First-principles data

Mg$_2$SiO$_4$ in P$\bar{3}$m1, No. 164, +1.2% uniaxial deformation along [11$\bar{2}$0] by DFT-r2SCAN → unit-cell parameter c 4.771 angstrom, D$_{calc}$ 3.183 g/cc, average distance from each atom to its closest neighbor 1.767 angstrom, min. O–1NN distance 1.615 angstrom, maximum first-shell O–neighbour separation r$_{max}$ 1.655 angstrom, average transverse strain -0.302 % [expt.: Mg2SiO4 (forsterite, Pnma): density 3.27 g/cm³ (single crystal, synthetic, grown from boric acid flux)]